DFT results

At the GGA-PBEsol level, Mo1 Nb1 Ru6 (P-6m2, hexagonal) shows a density of states within about 0.2 eV of the Fermi energy of 1.240 states/eV per atom.